Simulation summary

When a full inhibitor layer of trimethylamine (bound by NMe3 → NMe3*) on OH-terminated amorphous HfO2 (6.7 OH nm⁻²) (surface cell area 1.19 nm², 1.7 molecules nm⁻²) is calculated with r2SCAN+rVV10 (remark: this method missed its lab check on layers' densities and losses; one more molecule would fit; one patch of a glass that a learned potential made; this layer may not form), the reaction energy per molecule, averaged over the layer is -0.97 eV and the adsorption reaction energy of the weakest-bound molecule in the layer (negative = exothermic) is -0.73 eV. When a full inhibitor layer of trimethoxy(propyl)silane (bound by Si(nPr)(OMe)3 → SiC5H13O2* + CH2O* + ½ H2) on bare Mo(110) (1.54 nm² cell, 2.0 molecules per nm²) is calculated with rev-vdW-DF2//r2SCAN+rVV10 (remark: r2SCAN+rVV10 missed its lab check on layers' densities and losses; the first product reacted further), the reaction energy per molecule, averaged over the layer is -2.09 eV and the adsorption reaction energy of the weakest-bound molecule in the layer (negative = exothermic) is -1.89 eV.